Simulation summary

According to r2SCAN, AgCuPO4 in P21/c has a calculated lowest direct bandgap of 1.00 eV.